First-principles data

PET-OMAD-S (machine-learned potential) predicts that Sc2CuGa3 (P3m1) (remark: without LO-TO splitting) has a highest zone-center phonon frequency of 257 cm⁻¹.

PET-OMat-S (machine-learned potential) predicts that Ta4Cu5 (I4/mmm) (remark: without LO-TO splitting) has a highest zone-center phonon frequency of 206 cm⁻¹.

PET-OMat-S (machine-learned potential) predicts that cubic Pd3Se4 (Fd-3m) (remark: without LO-TO splitting) has a highest zone-center phonon frequency of 222 cm⁻¹.

PET-MAD-S 1.6 (machine-learned potential) predicts that rhombohedral SbGa4NAs4 (R3m) (remark: without LO-TO splitting) has a highest zone-center phonon frequency of 488 cm⁻¹.

MACE-MPA-0 (machine-learned potential) predicts that trigonal U2N2Se (P-3m1) (remark: without LO-TO splitting) has a highest zone-center phonon frequency of 377 cm⁻¹.

DFT (PBEsol) gives cubic BaSiBr6 (Fm-3m) (remark: without LO-TO splitting) a highest zone-center phonon frequency of 317 cm⁻¹.

PET-OMat-S (machine-learned potential) predicts that orthorhombic AlMoIrRh (Pmmm) (remark: without LO-TO splitting) has a highest zone-center phonon frequency of 301 cm⁻¹.

HSE06+D3(BJ) predicts that C5H3At2N (Fmm2) (remark: without LO-TO splitting) has a highest zone-center phonon frequency of 3232 cm⁻¹.